When an In atom (bonded to 6 O; 2.61 Å from the defect) at interstitial H (charge +1; as a hydroxyl; nearest metals Zn at 2.4 Å, Zn at 2.5 Å, In at 2.6 Å, Ga at 2.9 Å and In at 3.0 Å) in amorphous InGaZnO4 (cooled at 3 K/ps) is calculated with LAK on r2SCAN geometries (remark: such values missed their lab check, which had only other elements; a learned potential made the glass; includes a lasting rearrangement of the glass), the quadrupole coupling C_Q of ¹¹⁵In is 203 MHz.